{"compound": "thortveitite-type indium germanate (010)", "space_group": "C2/m", "system": "In-terminated, with 2 O beneath, from the bulk band edges", "method": "HSE", "electron affinity [eV]": 4.53}